Q: What does DFT-HSE06 give for NbTa$_{3}$B$_{4}$ (space group Pmm2) (remark: doubtful: it includes the strain energy of another functional's geometry)?
A: The energy of formation is -0.95 eV per atom.

Q: What does DFT-PBEsol give for Cd$_{4}$Se$_{2}$STe (space group I$\bar{4}$2m)?
A: The mean electron mass is 0.06 electron masses.

Task: estimate the optB86b-vdW result for Au$_{3}$Al (space group Immm).
Answer: density of states within about 0.2 eV of the Fermi level 0.237 states/eV per atom and mean Fermi velocity 9.310 10⁵ m/s

Task: estimate the DFT-PBEsol result for L12 Cu$_{3}$Ag (remark: doubtful).
Answer: mean Fermi velocity 8.434 10⁵ m/s

Task: estimate the DFT (LDA) result for Mn3Sn (space group P63/mmc).
Answer: calculated band gap 0.00 eV

Q: What does PBEsol+D3(BJ) give for C2F6Se (space group P21/m) (at 3 GPa)?
A: The calculated smallest direct gap is 2.837 eV.

Q: What does PET-OMat-S (machine-learned potential) give for Ti2ZnGa (space group P4/mmm) (+2.4% biaxial strain in the (001) plane)?
A: The energy relative to the unstrained cell is 4.153 meV/atom and the mean in-plane stress, positive in tension is 2.041 GPa.

Q: What does DFT-PBEsol give for Sr2CuPd3P4 (space group P-4m2) (-3% biaxial strain in the (001) plane) (remark: doubtful)?
A: The density of states within about 0.2 eV of the Fermi level is 0.307 states/eV per atom and the energy relative to the unstrained cell is 14.03 meV/atom.

Task: estimate the DFT-PBEsol result for Al$_{3}$ScO$_{6}$ (space group R$\bar{3}$).
Answer: energy of formation -3.06 eV per atom

Task: estimate the HISS result for BaPdGa (space group P2$_{1}$/c).
Answer: calculated band gap 0.00 eV

Q: What does AM05 give for MgTaO$_{3}$ (space group Cmcm) (remark: doubtful: it includes the strain energy of another functional's geometry)?
A: The energy of formation is -2.52 eV per atom.

Q: What does DFT-PBEsol give for cubic SrHfO$_{3}$ (space group Pm$\bar{3}$m) (starting from the Pm-3m structure)?
A: The volume is 13.7 Å³ per atom.